monoclinic sodium nickel oxide NaNi₄O₈ [C2/m]; r2SCAN; energy above competing phases: 24 meV/atom; states at Fermi level: 0.33 per eV per atom
orthorhombic potassium lanthanum nickel nitride KLaNiN₂ [Pmmn]; r2SCAN; volume: 20.7 Å³ per atom
orthorhombic Mg₃W₅Ag₂ intermetallic [Imma]; r2SCAN; formation energy: -0.02 eV per atom
rutile niobium(IV) oxide; r2SCAN; density: 5.87 g/cm³; cohesive energy: 6.78 eV/atom; states at Fermi level: 0.48 per eV per atom; vs measured: density = 5.9 g/cm³ (rutile type); NbO2 (tetragonal, I41/a): cohesive energy = 6.9272 eV per atom (0 K)
orthorhombic nickel gallium niobium telluride NiGa₂Nb₈Te₈ [I222]; r²SCAN+rVV10; volume: 24.5 Å³ per atom
Gd2IrO5 [P21/c]; r2SCAN; density: 10.02 g/cm³; energy above competing phases: 82 meV/atom; cohesive energy: 6.29 eV/atom; states at Fermi level: 0.30 per eV per atom
monoclinic lanthanum magnesium tin telluride La₂MgSnTe₆ [C2/m]; r²SCAN+rVV10; magnetic moment: 0.00 μB per atom
monoclinic cadmium molybdenum telluride CdMoTe₂ [Cm]; r²SCAN+rVV10; density: 6.35 g/cm³; energy above competing phases: 24 meV/atom; cohesive energy: 3.45 eV/atom; states at Fermi level: 0.21 per eV per atom